r²SCAN run on Ca3Se4 (P-3m1, trigonal) finished: theoretical band gap = 1.6 eV
r2SCAN+rVV10 run on Mn3Se2S (Cmcm, orthorhombic) finished: volume = 19 Å³/atom